DFT results

[r2SCAN] amorphous Ga-Zn mixed oxide with a molar Ga-to-Zn ratio of 2:1, O atom (bonded to 2 Ga and 1 Zn; 3.73 Å from the defect) at an O vacancy with one H 2.5 Å away (charge -1; as H on metal; the missing O was bonded to 2 Ga and 2 Zn; the metals nearest to the vacant site are Zn at 1.6 Å, Ga at 2.1 Å, Ga at 2.2 Å, Zn at 2.4 Å and Ga at 3.6 Å) (remark: such values missed their lab check; a learned potential made the glass; metals trap two of the electrons; the sign means little, as η is near 1): quadrupole coupling C_Q of ¹⁷O = -4.52 MHz, field-gradient asymmetry η = 0.95
[HSE06 on r²SCAN geometries] low-density non-crystalline InGaZnO4 (mass density 4.75 g/cm³), O atom (bonded to 3 In and 1 Ga; 3.37 Å from the defect) at an O vacancy with one H 3.0 Å away (charge -1; as H on metal; the missing O was bonded to 2 In and 1 Zn; the metals nearest to the vacant site are In at 1.4 Å, In at 2.4 Å, Zn at 2.6 Å, Ga at 3.1 Å and In at 3.7 Å) (remark: such values missed their lab check; a learned potential made the glass; metals trap two of the electrons, and in HSE06 such forms are almost never as stable as charge +1): quadrupole coupling C_Q of ¹⁷O = 2.53 MHz
[r2SCAN] amorphous Ga2O3, O atom (bonded to 3 Ga; to 2 Ga without the defect; 2.92 Å from the defect) at an O vacancy (charge +2; the missing O was bonded to 3 Ga; nearest metals Ga at 1.8 Å, Ga at 2.5 Å, Ga at 2.5 Å, Ga at 2.5 Å and Ga at 3.1 Å) (remark: such values missed their lab check; a learned potential made the glass; includes a lasting rearrangement of the glass): quadrupole coupling C_Q of ¹⁷O = 5.48 MHz, field-gradient asymmetry η = 0.67
[r2SCAN] amorphous In-Ga-Zn oxide (In:Ga:Zn = 2:1:3), O atom (bonded to 2 In, 1 Ga and 1 Zn; to 1 In, 1 Ga and 1 Zn without the defect; 2.87 Å from the defect) at an O vacancy (charge +2; the missing O was bonded to 3 In and 1 Zn; nearest metals In at 2.3 Å, In at 2.3 Å, In at 2.4 Å, Zn at 2.8 Å and Zn at 3.3 Å) (remark: such values missed their lab check; a learned potential made the glass): quadrupole coupling C_Q of ¹⁷O = -3.47 MHz, field-gradient asymmetry η = 0.89
[HSE06 on r²SCAN geometries] amorphous In-Zn mixed oxide with a molar In-to-Zn ratio of 1:5, O atom (bonded to 4 Zn; 2.79 Å from the defect) at interstitial H (charge -1; as H on metal; nearest metals In at 1.8 Å, Zn at 2.7 Å, In at 2.8 Å, Zn at 2.9 Å and Zn at 2.9 Å) (remark: such values missed their lab check; a learned potential made the glass; usually not the lowest form at this charge; includes a lasting rearrangement of the glass): quadrupole coupling C_Q of ¹⁷O = -2.24 MHz
[r2SCAN] amorphous In-Zn mixed oxide with a molar In-to-Zn ratio of 1:2, O atom (bonded to 2 In and 2 Zn; to 1 In and 3 Zn without the defect; 1.57 Å from the defect) at an O vacancy (charge +2; the missing O was bonded to 2 In and 2 Zn; nearest metals Zn at 1.9 Å, In at 1.9 Å, Zn at 2.0 Å, In at 2.5 Å and Zn at 3.0 Å) (remark: such values missed their lab check; a learned potential made the glass): quadrupole coupling C_Q of ¹⁷O = -2.46 MHz, field-gradient asymmetry η = 0.80
[HSE06 on r²SCAN geometries] amorphous 1:2:1 indium-gallium-zinc oxide, O atom (bonded to 1 In and 2 Ga at 1.81 to 2.08 Å), defect-free quenched configuration #6 (remark: such values missed their lab check; a learned potential made the glass): quadrupole coupling C_Q of ¹⁷O = 5.09 MHz
[HSE06 on r²SCAN geometries] amorphous 4:1:1 indium-gallium-zinc oxide, O atom (bonded to 2 In, 1 Ga and 1 Zn at 1.94 to 2.22 Å), defect-free quenched configuration #7 (remark: such values missed their lab check; a learned potential made the glass; the sign means little, as η is near 1): quadrupole coupling C_Q of ¹⁷O = 2.98 MHz
[HSE06 on r²SCAN geometries] amorphous In-Ga mixed oxide with a molar In-to-Ga ratio of 3:1, O atom (bonded to 1 In and 2 Ga; to 2 In and 2 Ga without the defect; 3.70 Å from the defect) at interstitial H (charge +1; as a hydroxyl; nearest metals Ga at 2.4 Å, In at 2.6 Å, In at 2.7 Å, In at 2.9 Å and In at 3.1 Å) (remark: such values missed their lab check; a learned potential made the glass): quadrupole coupling C_Q of ¹⁷O = 4.88 MHz
[r2SCAN] amorphous Ga-Zn mixed oxide with a molar Ga-to-Zn ratio of 1:5, O atom (bonded to 1 Ga and 2 Zn at 1.82 to 1.97 Å), defect-free quenched configuration #7 (remark: such values missed their lab check; a learned potential made the glass): quadrupole coupling C_Q of ¹⁷O = 3.82 MHz, field-gradient asymmetry η = 0.48
[r2SCAN] amorphous In-Ga oxide (In:Ga = 1:5), O atom (neighbours Ga at 1.85 Å (which has 3 O), Ga at 1.86 Å (4 O), Ga at 1.97 Å (5 O); 2.76 Å from the defect) at interstitial H (charge -1; as H on metal; nearest metals Ga at 1.6 Å, In at 2.3 Å, Ga at 3.0 Å, In at 3.1 Å and Ga at 3.2 Å) (remark: such values missed their lab check; a learned potential made the glass; usually not the lowest form at this charge): quadrupole coupling C_Q of ¹⁷O = 4.65 MHz, field-gradient asymmetry η = 0.31
[r2SCAN] amorphous 2:1:1 indium-gallium-zinc oxide, O atom (bonded to 4 In; 2.70 Å from the defect) at an O vacancy holding two H (charge +2; as one H on metal and a hydroxyl; the missing O was bonded to 1 In, 2 Ga and 1 Zn; nearest metals Ga at 1.7 Å, Zn at 2.0 Å, In at 2.2 Å, Ga at 2.9 Å and In at 3.8 Å) (remark: such values missed their lab check; a learned potential made the glass): quadrupole coupling C_Q of ¹⁷O = -1.44 MHz, field-gradient asymmetry η = 0.64